Computed values

Compound; Symmetry; Functional; Vibrational free energy F_vib at T = 50 K [meV atom⁻¹]; Vibrational free energy F_vib at T = 100 K [meV atom⁻¹]; Vibrational free energy F_vib at T = 200 K [meV atom⁻¹]; Vibrational free energy F_vib at T = 298 K [meV atom⁻¹]; Vibrational free energy F_vib at T = 600 K [meV atom⁻¹]; Vibrational free energy F_vib at T = 1000 K [meV atom⁻¹]
orthorhombic Ca5In2P6; Pbam, #55; r²SCAN; 35; 33; 16; -10; -134; -357